With r2SCAN+D3(BJ), we obtain for PdNS2F6 in Cmmm a density of states within about 0.2 eV of the Fermi level of 0.274 states/eV per atom. Calculations on trigonal AuPdCo₆In₄ in P3m1, No. 156 with MACE-MPA-0 (machine-learned potential) yield a bulk modulus of 119 GPa. With rev-vdW-DF2, we obtain for LaFCl2 in R3m a mean electron effective mass of 2.12 electron masses. Calculations on tetragonal NaF₅ in I4₁/amd, No. 141 (under 10 GPa pressure) with DFT-r2SCAN yield a calculated band gap of 1.20 eV. With WC, we obtain for Ta2FeCo2 in Immm a density of states within about 0.2 eV of the Fermi level of 0.940 states/eV per atom, a spin polarisation near the Fermi level of -1.15 % and a largest spin moment on one atom of 1.848 μB. Calculations on triclinic C₁₂H₁₆Cl₂AuN₄O₂ in P-1, No. 2 (under 8 GPa pressure) with HSE06+D3(BJ) yield a volume of 7.7 Å³ per atom. Calculations on monoclinic RbNa₂Tl₃I₆ in C2/m, No. 12 with DD-r2SCANH yield a calculated band gap of 4.44 eV. With DFT-r2SCAN, we obtain for trigonal KNiRhCl₆ in P-31c, No. 163 (remark: doubtful: it includes the strain energy of another functional's geometry) an energy relative to the P312 order of -1.101 meV/atom. With SevenNet-l3i5 (machine-learned potential), we obtain for tetragonal TaCo₄Al₃ in I4/mmm, No. 139 a shear modulus (Hill average) of 64.22 GPa, a Young's modulus (Hill average) of 173.8 GPa, an elastic constant C11 of 302.5 GPa, an elastic constant C12 of 116.2 GPa, an elastic constant C13 of 172.2 GPa and an elastic constant C33 of 250.2 GPa. With DFT-r2SCAN, we obtain for Ga4BN4Sb in R3m a volume of 13.4 Å³ per atom. Calculations on CdSe in R-3m (on the lattice of CdTe) with PET-OMat-S+D3(BJ) (machine-learned potential) yield an elastic constant C44 of 1.97 GPa and a Poisson's ratio (Hill average) of 0.145. When unstrained CdSe (P63mc) is measured, the Poisson's ratio is 0.37. Calculations on trigonal GaAlNSb in P3m1, No. 156 with DFT-r2SCAN yield a volume of 19.1 Å³ per atom.